Computed values

Q: What does PET-OMAD-S (machine-learned potential) give for Cd₄Zn₂Se₃S₃ (Pm, monoclinic) (superlattice with 1/1 periodicity)?
A: The bulk modulus is 58 GPa.

Task: estimate the MACE-MPA-0 (machine-learned potential) result for HfSnGeSiO₈ (I4̄, tetragonal) (superlattice with 1/1 periodicity).
Answer: bulk modulus 197 GPa

Task: estimate the PET-MAD-S 1.6 (machine-learned potential) result for PbSnSTe (P4/mmm, tetragonal).
Answer: bulk modulus 46 GPa

Q: What does SevenNet-0 (machine-learned potential) give for Fe₂CoNiB₄ (Pm, monoclinic) (superlattice with 1/1 periodicity)?
A: The bulk modulus is 257 GPa.

Task: estimate the MACE-MPA-0+D3(BJ) (machine-learned potential) result for BaSrCuO2Br (R-3m) (2 + 2 superlattice).
Answer: bulk modulus 44 GPa

Q: What does PET-OMat-S (machine-learned potential) give for LaAg₂ (P6/mmm, hexagonal)?
A: The bulk modulus is 50 GPa.

Q: What does MACE-MPA-0 (machine-learned potential) give for MgGeAsP (P-4) (2 + 2 superlattice)?
A: The bulk modulus is 63 GPa.

Task: estimate the PBEsol result for NaAgCl₂ (Pmmm, orthorhombic) (superlattice with 3/3 periodicity).
Answer: bulk modulus 37 GPa

Task: estimate the PET-MAD-S 1.6 (machine-learned potential) result for ordered InP₀.₅Sb₀.₅ (P4̄m2, tetragonal).
Answer: bulk modulus 52 GPa

Task: estimate the PBE+D3(BJ) result for WMoSe₂S₂ (P6̄m2, hexagonal) (superlattice with 2/2 periodicity).
Answer: bulk modulus 61 GPa

Task: estimate the PBEsol result for Li2MgAg (P4/mmm) (1 + 1 superlattice).
Answer: bulk modulus 36 GPa

Q: What does PET-OMat-S (machine-learned potential) give for HfTiCN (P3m1)?
A: The bulk modulus is 240 GPa.

Task: estimate the PET-OMat-S (machine-learned potential) result for Cu2TlInSe2S2 (C2) (1 + 1 superlattice).
Answer: bulk modulus 54 GPa

Task: estimate the PET-MAD-S 1.6 (machine-learned potential) result for ordered GeS₀.₅Se₀.₅ (Cm, monoclinic) (remark: doubtful: it relaxed to a cell whose proportions differ from the given one's by over 8%).
Answer: bulk modulus 28 GPa

Q: What does PET-MAD-S 1.6 (machine-learned potential) give for Ga₃AlSb₂As₂ (Amm2, orthorhombic) (superlattice with 1/1 periodicity)?
A: The bulk modulus is 57 GPa.

Q: What does MACE-MPA-0 (machine-learned potential) give for Mg2CdAsP (Pmm2) (1 + 1 superlattice)?
A: The bulk modulus is 58 GPa.

Task: estimate the PET-OMat-S (machine-learned potential) result for ordered Hf₀.₅Zr₀.₅Co₂ (F4̄3m, cubic) (superlattice with 1/1 periodicity).
Answer: bulk modulus 165 GPa

Task: estimate the PET-OMAD-S (machine-learned potential) result for Ti2Zr2SiGe (C2/m) (2 + 2 superlattice).
Answer: bulk modulus 119 GPa

Q: What does PBEsol give for In₆PNAs₄ (Pmm2, orthorhombic) (superlattice with 1/1 periodicity)?
A: The bulk modulus is 64 GPa.

Q: What does PET-OMAD-S (machine-learned potential) give for ordered Sc₀.₅In₀.₅N (P3m1, trigonal) (superlattice with 1/1 periodicity)?
A: The bulk modulus is 140 GPa.

Q: What does GFN1-xTB (tight binding) give for In3Ga3P5As (Cm) (1 + 1 superlattice)?
A: The bulk modulus is 69 GPa.

Task: estimate the PET-MAD-S 1.6 (machine-learned potential) result for Ge2NbSiC2Sn2 (P3m1) (1 + 1 superlattice).
Answer: bulk modulus 92 GPa

Q: What does SevenNet-0 (machine-learned potential) give for VGeO₄ (Cmmm, orthorhombic) (superlattice with 1/1 periodicity)?
A: The bulk modulus is 215 GPa.

Task: estimate the MACE-MPA-0+D3(BJ) (machine-learned potential) result for ordered Al₀.₅Ga₀.₅As (P3m1, trigonal) (superlattice with 1/1 periodicity).
Answer: bulk modulus 82 GPa

Q: What does SevenNet-0 (machine-learned potential) give for B₂TaNbO₈ (I4̄m2, tetragonal) (superlattice with 1/1 periodicity)?
A: The bulk modulus is 247 GPa.

Task: estimate the PET-OMAD-S+D3(BJ) (machine-learned potential) result for Mo₂TeSSe₂ (R3m, rhombohedral) (superlattice with 1/1 periodicity).
Answer: bulk modulus 71 GPa

Task: estimate the PBE result for SrNaInHg (P4/mmm, tetragonal) (superlattice with 2/2 periodicity).
Answer: bulk modulus 23 GPa

Task: estimate the PET-MAD-S 1.6 (machine-learned potential) result for Cs4LiAgBi2 (C2/m) (1 + 1 superlattice).
Answer: bulk modulus 12 GPa

Q: What does PET-MAD-S 1.6 (machine-learned potential) give for Ag₅CuInSn (Pmm2, orthorhombic) (superlattice with 1/1 periodicity)?
A: The bulk modulus is 82 GPa.

Task: estimate the MACE-MPA-0 (machine-learned potential) result for Hf4Pt2AlGa (Pmmm) (1 + 1 superlattice).
Answer: bulk modulus 140 GPa

Task: estimate the MACE-MPA-0 (machine-learned potential) result for BaSrMg₄Bi₄ (P3̄m1, trigonal) (superlattice with 1/1 periodicity).
Answer: bulk modulus 34 GPa

Q: What does PBEsol give for Ba2F2BrCl (P21/m) (2 + 2 superlattice)?
A: The bulk modulus is 46 GPa.